With HSE06+D3, we obtain for C6H9BrN2S2 (C2/c, No. 15) a theoretical electronic band gap of 3.43 eV.
Calculations on GeS10Sb6 (R-3m, No. 166) (0.5 GPa) with r²SCAN+rVV10 yield a lattice constant a of 3.869 angstrom, a lattice parameter c of 92.17 angstrom, a ρ of 4.685 g/cm3, a mean distance to the closest neighbouring atom of 2.687 angstrom, a shortest bond length from Ge to its first coordination sphere of 2.698 angstrom and a distance from Ge to its farthest first-shell neighbor of 2.698 angstrom.
Calculations on ClF3Sn (Cmcm, No. 63) (4 GPa) with PBE0 yield a theoretical smallest direct gap of 4.632 eV.
Calculations on ZrTi5Ga2O2 (Amm2) (on the lattice of Hf5ZrGa2O2) with HSE06 hybrid DFT yield a density of electronic states g(E) within roughly 0.2 eV on either side of the Fermi level of 0.445 states/eV per atom.
Calculations on NbNi3 (Pmmn, No. 59) (strained +1.5% in shear between [010] and [100]) with DFT-LDA yield a density of electronic states g(E) within roughly 0.2 eV on either side of the Fermi level of 0.650 states/eV per atom.
With DFT (PBEsol), we obtain for half-Heusler AsCoTi a ρ of 7.107 g/cm3, a mean distance to the closest neighbouring atom of 2.398 angstrom, a lattice constant a of 5.538 angstrom and an average As-site bond length (4 nearest neighbors) of 2.398 angstrom.
Calculations on O6Sb2Te (Ccce, No. 68) with Hartree-Fock yield a median optical excitation energy of 14.52 eV.
Calculations on F3InTa (Pm-3m, No. 221) with r2SCAN meta-GGA (remark: doubtful: a missing or small moment may come from starting with too little spin, or none) yield a volume per atom of 15.6 Å^3/atom.
With r²SCAN+D3(BJ), we obtain for Ga2In4Se3Te3 (P3m1, No. 156) (+1.2% (0001) biaxial strain) a strain energy per atom of 2.156 meV per atom and an average in-plane normal stress (+ tensile, − compressive) of 0.947 GPa.
Calculations on AlBiTe (Pnma, No. 62) with DFT (PBEsol) (remark: doubtful: it relaxed to a cell whose proportions differ from the given one's by over 8%) yield a volume per atom of 30.5 Å^3/atom.
Calculations on MgMnNb6 (Pm-3, No. 200) (-2.4% uniaxial deformation along [111]) with r²SCAN+SOC yield a volume per atom of 17.1 Å^3/atom.
Calculations on AlNbO6Pb2 (Fm-3m, No. 225) with HSE06 hybrid DFT yield an E_form of -2.22 eV atom⁻¹.